Computed values

Compound & Symmetry & Case & experimental value & Method & Remark & Result \\
\hline
Ge2BiSbTe5 & P1 & neutral Bi interstitial, 36-atom cell, from the pure elements & - & BLYP & doubtful: it includes the strain energy of another functional's geometry & E$_{form}$ 1.6 eV \\
MoN & P63/mmc & Bi substituting for Mo (site 1 of 2), 1 in 16 & - & DFT-PBEsol & doubtful: it includes the strain energy of another functional's geometry & energy of substitution 6.6 eV \\
monoclinic ordered Mg$_{0.2}$Cd$_{0.8}$O & No. 8 & - & - & SevenNet-l3i5 (machine-learned potential) & - & cell volume per atom 16 A^3/atom \\
P & - & substitutional zinc impurity (ZnP) in a sheet, 1 out of 32 & - & DFT-r2SCAN & - & energy of substitution 1.1 eV \\
B2 NiMn & Pm-3m & (110) surface, 6.2 Å film & - & MEAM (force field) & - & surface formation energy 1.5 J/m2 \\
monoclinic O2 Zr1 & No. 12 & - & O2 Zr1 (phase not stated): band gap 5.8 eV (gate oxide) & DFT-PBEsol & - & calculated band gap E$_g$ 4.4 eV \\
Hf3ZnCo2Ga3 & P-6 & - & - & PET-OMat-S (machine-learned potential) & - & Debye temperature from elastic wave velocities 321.0 K \\
monoclinic Br1 Cl1 Cs2 I4 Ti1 & No. 8 & - & - & DFT (LDA) & - & cell volume per atom 35 A^3/atom \\